First-principles data

At the SevenNet-0 (machine-learned potential) level, ordered Hg<sub>0.4</sub>Zn<sub>0.6</sub>Se<sub>0.6</sub>Te<sub>0.4</sub> (R3m) shows a lowest zone-centre optic mode frequency (negative when imaginary) of 19.78 cm-1.

According to r2SCAN+rVV10, Cr<sub>2</sub>Pd<sub>3</sub>Pt<sub>5</sub> (Pm) (spins ferromagnetic) has a net magnetic moment μ of 0.61 μB/atom.

According to HISS, NpAlGa (P63/mmc) has an average DOS within approximately ±0.4 eV of the Fermi level of 0.440 states/eV per atom, a spin polarisation of the electronic states near the Fermi level of 12.59 % and a maximum local spin moment of 3.650 μB.

At the GGA-PBEsol level, SnPbSeTe (Pmmm) (at 2 GPa) shows a calculated E<sub>g</sub> of 0.00 eV.

According to r²SCAN, NbMoRuCo (F-43m) (-1.2% uniaxial strain along [111]) has a net magnetic moment μ of 0.73 μB/atom.

At the GGA-PBEsol level, AlB<sub>6</sub>Sb<sub>7</sub> (R3) shows a V/N of 19.3 Å^3/atom.

At the r²SCAN level, Ni<sub>7</sub>Al (Fm-3m) shows a V/N of 10.7 Å^3/atom.

At the r²SCAN level, Ba<sub>3</sub>Be<sub>3</sub>As<sub>2</sub>PH<sub>3</sub> (R3) (+2.4% biaxial strain in the (10-10) plane) shows a calculated E<sub>g</sub> of 1.75 eV.

According to r2SCAN+SOC, BaSnS<sub>3</sub> (Pm-3m) (at 12 GPa) has an average DOS within approximately ±0.2 eV of the Fermi level of 0.293 states/eV per atom.

According to PBEsol+DMFT, LaNiSb (P6<sub>3</sub>/mmc) (+2.4% biaxial strain in the (10-10) plane) has a largest lasting magnetic moment of any d shell in the paramagnetic regime of 0.052 μB, a max. instantaneous d moment of 0.966 μB and an effective mass enhancement of 1.158.

According to r²SCAN, Mn2Al (I4/mmm) has a V/N of 11.3 Å^3/atom.

According to HSE06, Gd<sub>4</sub>BiSbN<sub>4</sub> (P4/mmm) has a calculated E<sub>g</sub> of 0.00 eV.

According to MACE-MPA-0 (machine-learned potential), Ti<sub>6</sub>CrSb<sub>2</sub> (Amm2) (remark: doubtful: it relaxed to a cell whose proportions differ from the given one's by over 8%) has a lowest zone-centre optic mode frequency (negative when imaginary) of 96.39 cm-1.

At the PBEsol+DMFT level, Fe<sub>3</sub>N (P-6m2) shows a calculated E<sub>g</sub> of 0.00 eV.

According to r2SCAN+rVV10, MnBr3 (R-3) (spins ferromagnetic) has a net magnetic moment μ of 1.00 μB/atom.

At the GGA-PBEsol level, Nb<sub>5</sub>WMn<sub>4</sub> (P4/mmm) shows a theoretical density of 9.978 g/cm3, a mean nearest-neighbour distance of 2.648 angstrom, a unit cell dimension a of 3.064 angstrom, a cell parameter along the c axis of 15.39 angstrom and a mean bond length between the W site and its 8 nearest neighbours of 2.734 angstrom.